Relaxed structures from a DFT study of these cases:
- H2 adsorbed on a full inhibitor layer of 3-hexyne (bound by hexyne + H* → C6H11*; 2.7 per nm²) on amorphous WO3 with 4.1 OH per nm² (a model of tungsten's native oxide)
- the reaction C6H11O* + H2 → C6H12O + H* at a full inhibitor layer of 3-hexyne (bound by hexyne + H* → C6H11*; 2.7 per nm²) on amorphous WO3 with 4.1 OH per nm² (a model of tungsten's native oxide)
- the reaction C6H11* + H2 → C6H12 + H* at a full inhibitor layer of 3-hexyne (bound by hexyne + H* → C6H11*; 2.7 per nm²) on amorphous WO3 with 4.1 OH per nm² (a model of tungsten's native oxide)

They can include metastable forms and reference structures, such as a clean host or a free molecule. Learned potentials proposed many of the starting structures, and made any amorphous part.

A slab (C18H36O75W24), relaxed in r2SCAN+rVV10 with the first 41 atoms held:
153
Lattice="13 0 0 -6.5 11.2583 0 0 0 32.5" pbc="T T F"
O 9.265 6.312 6
O 4.03 7.802 6.834
O 5.082 1.396 6.901
O 6.802 7.093 6.996
W 8.525 6.497 7.505
O 9.619 2.319 7.848
W 5.19 7.299 7.954
O -4.59 11.031 8.09
O 8.461 4.839 8.161
O -3.351 7.589 8.39
W 5.209 1.922 8.495
O -0.436 8.037 8.541
O 4.078 3.421 8.591
O 6.772 2.964 8.651
O 0 2.267 8.779
O 4.562 5.848 8.786
O 1.914 5.646 9.039
W 8.707 3.062 9.056
O 5.324 8.605 9.173
O 6.236 0.538 9.312
O -2.498 9.728 9.434
O 3.776 1.086 9.534
O 7.17 6.813 9.628
W -1.751 8.041 9.59
W 3.144 4.679 9.686
W -3.952 10.958 9.659
O -5.116 9.355 10.006
O -2.032 6.262 10.066
O 8.383 1.628 10.191
O 9.856 3.882 10.182
O 2.038 3.284 10.321
W 0.402 2.379 10.408
O 1.269 0.734 10.642
W 6.707 8.163 10.662
O -0.513 4.042 10.75
W 7.045 0.512 11.014
O 11.819 1.503 11.228
O 2.555 7.682 11.188
O 1.342 10.29 11.179
O 3.686 5.254 11.291
O -0.996 8.367 11.286
O 5.698 9.838 11.305
W -1.936 4.933 11.445
O 5.276 7.305 11.641
O 5.37 0.173 11.733
O -3.507 10.385 11.78
O 9.235 5.741 12.028
O 7.759 7.908 12.202
W 5.157 11.237 12.226
O -1.02 6.107 12.443
W 3.568 7.03 12.378
O 7.249 1.659 12.505
O 3.247 1.673 12.629
O 3.507 10.973 12.714
O 0.663 2.791 12.787
O 10.597 3.731 12.761
W 3.893 0.133 12.936
W -0.716 8.153 13.183
W 8.729 6.809 13.359
O 0.996 8.67 13.386
O 2.323 6.032 13.464
O -2.721 7.691 13.458
O 3.589 8.449 13.585
O -1.37 9.697 13.661
O 6.173 11.2 13.671
O 7.249 5.891 14.035
O 4.618 5.876 14.068
O 5.327 0.938 14.21
O 6.165 3.483 14.321
O 7.955 0.011 14.385
W 6.874 1.81 14.359
O 8.671 2.821 14.421
W 2.431 9.766 14.446
W 0.759 3.258 14.46
O -3.669 10.893 14.54
O 11.012 1.778 14.622
O 2.663 3.5 14.583
O 9.693 5.436 14.645
W 10.19 3.704 14.696
O -0.856 4.092 14.68
O -0.577 7.15 14.833
O 8.167 8.197 14.885
W 3.15 5.265 15.05
H -1.375 6.624 15
O 4.021 10.487 15.332
W 6.218 5.139 15.436
H 0.543 5.749 15.413
O 0.495 1.808 15.453
O 1.165 4.996 15.513
W 11.811 0.515 15.625
W -4.623 9.8 15.63
O 1.881 9.063 15.882
O 4.514 4.48 16.097
O 6.778 10.534 16.127
O 7.001 1.662 16.202
O 2.917 6.555 16.371
O 5.978 6.747 16.362
H 4.248 1.878 16.474
O 10.328 3.526 16.542
O 7.389 4.493 16.486
H -1.094 10.917 16.672
H 10.718 2.763 17.017
H 0.641 7.491 16.999
H 4.626 8.68 17.026
O -3.721 9.565 17.057
O 11.421 1.093 17.199
C 6.777 1.094 17.414
C 4.286 1.352 17.429
C 5.466 0.38 17.495
C 6.228 7.455 17.496
H 3.346 0.815 17.565
C 2.368 6.532 17.644
H 8.155 6.596 17.675
C 1.158 7.053 17.844
C 5.411 8.487 17.754
H 2.682 3.803 18.022
H 8.557 1.892 18.095
H 4.37 2.1 18.218
H 4.238 5.779 18.298
C 7.368 6.969 18.337
C 7.685 1.306 18.376
H -1.072 11.061 18.418
H -0.908 8.703 18.6
H 3.536 10.297 18.581
C 3.211 5.817 18.657
H 6.029 10.292 18.679
H 6.534 5.01 18.798
C 2.697 4.403 18.934
H 7.79 7.819 18.876
C 5.469 9.385 18.941
H -0.335 6.359 19.186
C 0.457 7.118 19.16
H 1.682 4.428 19.335
C 6.961 5.867 19.32
H 0.591 9.275 19.332
C -0.171 8.494 19.378
C 4.069 9.799 19.394
H 3.223 6.395 19.585
H 3.339 3.892 19.655
H 3.478 8.932 19.697
C 7.575 0.908 19.808
H 6.014 8.912 19.762
H 7.831 5.51 19.874
H 6.637 0.382 19.997
H 6.225 6.237 20.038
H 1.139 6.875 19.979
H 8.381 0.207 20.056
H 4.124 10.491 20.237
H -0.672 8.555 20.346
H 6.869 2.828 20.544
H 8.622 2.658 20.559
C 7.684 2.126 20.731
H 7.65 1.829 21.78

A slab (C24H46O75W24), relaxed in r2SCAN+rVV10 with the first 41 atoms held:
169
Lattice="13 0 0 -6.5 11.2583 0 0 0 32.5" pbc="T T F"
O 9.265 6.312 6
O 4.03 7.802 6.834
O 5.083 1.396 6.901
O 6.802 7.093 6.996
W 8.525 6.497 7.505
O 9.619 2.319 7.848
W 5.19 7.299 7.954
O -4.59 11.031 8.09
O 8.461 4.839 8.161
O -3.351 7.589 8.39
W 5.209 1.922 8.495
O -0.436 8.037 8.541
O 4.078 3.421 8.591
O 6.772 2.964 8.651
O 0 2.267 8.779
O 4.562 5.848 8.786
O 1.914 5.646 9.039
W 8.707 3.062 9.056
O 5.324 8.605 9.173
O 6.236 0.538 9.312
O -2.498 9.727 9.434
O 3.776 1.086 9.534
O 7.17 6.813 9.628
W -1.751 8.041 9.59
W 3.143 4.679 9.686
W -3.952 10.958 9.659
O -5.116 9.355 10.006
O -2.032 6.262 10.066
O 8.383 1.628 10.191
O 9.856 3.882 10.182
O 2.038 3.284 10.321
W 0.402 2.379 10.408
O 1.269 0.734 10.642
W 6.707 8.163 10.662
O -0.513 4.042 10.75
W 7.045 0.512 11.014
O 11.819 1.503 11.228
O 2.555 7.682 11.188
O 1.342 10.29 11.179
O 3.686 5.254 11.291
O -0.996 8.367 11.286
O 5.685 9.827 11.319
W -1.936 4.947 11.436
O 5.268 7.297 11.637
O 5.365 0.193 11.729
O -3.502 10.381 11.775
O 9.238 5.754 11.966
O 7.752 7.907 12.194
W 5.136 11.238 12.219
O -1.015 6.102 12.443
W 3.569 7.031 12.379
O 7.279 1.624 12.53
O 3.221 1.667 12.637
O 3.483 11.005 12.72
O 0.647 2.799 12.821
O 10.579 3.739 12.768
W 3.889 0.133 12.933
W -0.708 8.165 13.185
W 8.75 6.787 13.339
O -2.716 7.7 13.428
O 1.005 8.687 13.36
O 2.322 6.055 13.509
O 3.604 8.469 13.562
O -1.36 9.709 13.66
O 6.14 11.25 13.666
O 7.216 5.916 13.986
O 4.613 5.885 14.074
O 5.306 0.944 14.21
O 6.207 3.483 14.278
W 6.864 1.794 14.373
W 2.438 9.761 14.445
O 1.436 11.253 14.447
O 8.681 2.77 14.512
W 0.753 3.267 14.492
O 9.648 5.427 14.528
O -3.659 10.866 14.537
O 2.651 3.511 14.592
W 10.195 3.681 14.671
O -0.854 4.115 14.703
O 10.994 1.816 14.752
O -0.558 7.183 14.837
O 8.209 8.149 14.9
W 3.158 5.266 15.076
H -1.338 6.652 15.063
O 4.016 10.481 15.329
W 6.229 5.144 15.394
O 0.487 1.815 15.488
H 0.561 5.762 15.492
O 1.178 5.005 15.586
W -4.596 9.761 15.626
W 11.823 0.493 15.669
O 1.89 8.977 15.84
O 4.545 4.419 16.041
O 6.797 10.49 16.075
O 6.941 1.689 16.218
O 7.423 4.526 16.44
O 5.954 6.733 16.357
O 10.333 3.828 16.541
O 3.025 6.503 16.463
H 4.255 1.614 16.607
H -3.055 6.313 16.654
H -0.867 10.801 16.877
H 4.685 8.733 17.101
O -3.713 9.547 17.072
O 11.492 0.907 17.286
C -2.009 4.683 17.389
C -2.3 5.99 17.362
C 6.87 1.163 17.464
C 6.256 7.429 17.485
C 4.383 1.164 17.593
H 8.162 6.524 17.592
H 1.283 7.954 17.602
C 5.655 0.314 17.657
H -0.419 3.323 17.701
H 3.506 0.555 17.815
C 2.744 6.495 17.815
H -1.88 8.013 17.812
C 5.499 8.496 17.781
H 8.558 2.231 17.986
H 2.542 3.695 17.982
H 4.477 5.302 18.141
H -0.601 6.9 18.248
C -1.684 7.03 18.248
H 4.438 1.974 18.321
C -1.038 4.002 18.296
C 7.423 6.936 18.28
C 1.807 7.314 18.299
C 7.8 1.543 18.352
C 3.535 5.524 18.637
H 6.215 10.306 18.611
H -0.781 11.058 18.617
H -0.374 4.761 18.717
H 7.892 7.795 18.761
H 3.718 10.262 18.841
C 2.769 4.228 18.909
H 6.657 4.98 18.851
H 10.633 2.44 18.994
C 5.699 9.399 18.951
C 7.074 5.871 19.321
C -1.717 3.206 19.413
H 1.827 4.433 19.419
H 3.358 3.559 19.539
H 0.029 9.035 19.463
H 3.784 6.007 19.584
C 4.375 9.809 19.587
C -2.194 7.011 19.692
H -3.275 7.142 19.726
C 1.447 7.428 19.749
H 6.346 8.933 19.697
C 7.838 1.188 19.797
H 7.973 5.564 19.857
H 1.65 9.579 19.87
H 7.102 0.418 20.031
H 8.821 0.765 20.038
H -0.97 2.703 20.03
H 6.353 6.252 20.049
H 0.691 6.676 20.016
H 3.862 8.941 20.006
H 10.689 3.861 20.053
C 0.903 8.813 20.078
H -1.958 6.065 20.181
H -1.742 7.815 20.275
H 2.31 7.203 20.383
H 4.533 10.537 20.386
H 6.61 2.832 20.511
H 8.332 3.194 20.471
C 7.602 2.412 20.687
H 0.611 8.892 21.127
H 7.685 2.15 21.743

A slab (C24H48O75W24), relaxed in r2SCAN+rVV10 with the first 41 atoms held:
171
Lattice="13 0 0 -6.5 11.2583 0 0 0 32.5" pbc="T T F"
O 9.265 6.312 6
O 4.03 7.802 6.834
O 5.083 1.396 6.901
O 6.802 7.093 6.996
W 8.525 6.497 7.505
O 9.619 2.319 7.848
W 5.19 7.299 7.954
O -4.59 11.031 8.09
O 8.461 4.839 8.161
O -3.351 7.589 8.39
W 5.209 1.922 8.495
O -0.436 8.037 8.541
O 4.078 3.421 8.591
O 6.772 2.964 8.651
O 0 2.267 8.779
O 4.562 5.848 8.786
O 1.914 5.646 9.039
W 8.707 3.062 9.056
O 5.324 8.605 9.173
O 6.236 0.538 9.312
O -2.498 9.727 9.434
O 3.776 1.086 9.534
O 7.17 6.813 9.628
W -1.751 8.041 9.59
W 3.143 4.679 9.686
W -3.952 10.958 9.659
O -5.116 9.355 10.006
O -2.032 6.262 10.066
O 8.383 1.628 10.191
O 9.856 3.882 10.182
O 2.038 3.284 10.321
W 0.402 2.379 10.408
O 1.269 0.734 10.642
W 6.707 8.163 10.662
O -0.513 4.042 10.75
W 7.045 0.512 11.014
O 11.819 1.503 11.228
O 2.555 7.682 11.188
O 1.342 10.29 11.179
O 3.686 5.254 11.291
O -0.996 8.367 11.286
O 5.681 9.827 11.323
W -1.933 4.94 11.44
O 5.272 7.294 11.643
O 5.363 0.196 11.73
O -3.504 10.382 11.782
O 9.234 5.747 11.996
O 7.753 7.901 12.199
W 5.139 11.24 12.229
O -1.012 6.109 12.438
W 3.57 7.039 12.382
O 7.29 1.6 12.535
O 3.223 1.664 12.649
O 3.49 11.01 12.742
O 0.652 2.823 12.794
O 10.588 3.745 12.753
W 3.893 0.129 12.938
W -0.7 8.163 13.176
W 8.746 6.794 13.35
O -2.721 7.702 13.439
O 1.004 8.674 13.387
O 2.342 6.07 13.516
O 3.609 8.485 13.563
O -1.357 9.704 13.665
O 6.154 11.237 13.671
O 7.235 5.908 14.024
O 4.614 5.919 14.121
O 5.318 0.947 14.217
O 6.236 3.481 14.274
W 6.879 1.791 14.373
O 8.689 2.766 14.44
W 0.75 3.291 14.463
W 2.464 9.751 14.496
O 1.43 11.219 14.488
O 2.657 3.519 14.583
O 9.68 5.428 14.583
O -3.649 10.87 14.551
O 11.013 1.817 14.702
W 10.188 3.675 14.69
O -0.863 4.114 14.697
O -0.576 7.128 14.808
H -1.352 6.555 14.917
O 8.185 8.172 14.896
W 3.169 5.254 15.092
H 0.563 5.828 15.339
W 6.238 5.127 15.422
O 4.019 10.512 15.374
O 0.511 1.831 15.451
O 1.161 5.057 15.496
W -4.599 9.773 15.634
W 11.847 0.533 15.665
O 1.945 8.909 15.875
O 4.57 4.351 16.002
O 6.804 10.515 16.103
O 6.981 1.697 16.222
O 5.908 6.704 16.381
H 4.249 1.777 16.523
O 10.246 3.66 16.537
O 7.404 4.512 16.504
O 3.036 6.319 16.628
H -1.014 10.862 16.725
H 4.663 8.781 16.904
H 10.298 4.438 17.139
H -1.142 7.582 17.089
O -3.713 9.531 17.076
O 11.544 1.037 17.26
C 6.822 1.099 17.426
H 1.846 3.317 17.359
C 5.541 0.337 17.538
C 4.326 1.266 17.484
C 6.06 7.389 17.543
H 3.409 0.697 17.649
H -3.4 6.942 17.718
C 5.34 8.507 17.707
H 3.981 4.352 18.015
C 2.719 6.07 17.95
H 7.789 6.275 17.977
H 8.584 1.956 18.097
C -1.26 7.153 18.088
C -2.562 6.433 18.184
H -0.418 6.472 18.237
H 1.882 7.965 18.169
H 4.4 2.028 18.262
H 3.737 10.672 18.323
C 7.745 1.32 18.372
C 1.966 3.675 18.382
C 3.081 4.718 18.502
C 7.014 6.801 18.531
H -0.96 11.038 18.473
H 1.009 4.087 18.707
C 2.117 7.03 18.668
H 6.174 10.198 18.671
H -1.27 3.801 18.838
H 9.186 4.918 18.889
C -2.793 5.297 18.858
H -2.051 8.984 18.924
C 5.424 9.423 18.881
H 2.192 2.802 18.996
H 5.983 4.939 18.964
H -0.289 8.852 19.031
H 7.502 7.607 19.082
C -1.225 8.296 19.109
C 4.094 10.104 19.182
H 3.335 9.37 19.434
C 6.35 5.817 19.497
C -1.771 4.452 19.566
H 3.336 4.851 19.553
C 7.652 0.841 19.783
H 5.781 8.886 19.765
H 0.606 11.153 19.837
H -0.99 5.084 19.998
H 5.507 6.283 20.013
H 4.197 10.798 20.019
H 0.574 6.728 20.081
C 1.664 6.835 20.084
H -1.322 7.916 20.129
H 8.658 0.637 20.159
H 9.88 2.885 20.196
H 7.066 5.476 20.247
H 5.94 2.037 20.381
H 2.042 5.893 20.482
C 10.604 3.571 20.642
C 6.972 1.869 20.695
H 7.488 2.83 20.65
H 1.618 8.92 20.716
H -1.64 2.971 21.149
C 2.01 7.96 21.058
H 3.089 8.063 21.183
H 10.083 4.17 21.392
H 6.967 1.533 21.734
H 1.574 7.753 22.037
